First-principles data

YPd3B in P4mm | r²SCAN | yttrium 4d occupation number per atom 1.8 | occupied Y 4d band center relative to the Fermi level -3.29 eV | palladium 4d occupation number per atom 9.2 | occupied Pd 4d band center relative to the Fermi level -3.87 eV | boron 2p occupation number per atom 2.5 | occupied B 2p band center relative to the Fermi level -4.12 eV